compound & system & functional & remark & Hf 4f7/2 core-level shift with respect to the substrate line [eV] & Hf 4f7/2 BE shift from the substrate line (initial-state part only) [eV] & Hf 4f7/2 core-level shift from the substrate line (final-state part only) [eV] \\
\hline
OH-terminated amorphous HfO$_2$ (6.7 OH nm⁻²) & surface Hf atom (bonded to 6 O, and to F of the adsorbate; 3.3 Å below the adsorbate-free surface's top heavy atom) beside intact adsorbed BF3, coverage 0.84 per nm² & r²SCAN ΔSCF on r²SCAN+rVV10 geometries & its lab check passed, but had no case like this; one small patch, and a learned potential made the glass; a bond of the surface opens; less sure for a transition metal in a compound & 0.41 & 0.30 & 0.11 \\